Crystal; Space group; Case; Theory; Electron work function [eV]
Cu6Zn; R-3m; (11-20) surface, 5.1 Å film; DFT (PBEsol); 4.47
cubic ordered Ta0.25Nb0.75; Fm-3m; (110) slab, 6.9 Å film; DFT (PBE); 4.82